## V self-adatom on V(110)
DFT (PBEsol) results
remark: functionals disagree on its spin
closest V separation at the energetically most favourable adsorption site: 2.25 Å
adatom height at the lowest-energy site, relative to the outermost atom of the clean surface: 1.64 Å
Bader partial charge at the energetically preferred site: 0.00 e
adatom spin moment magnitude (Hirshfeld) at the preferred adsorption site: 1.46 μ_B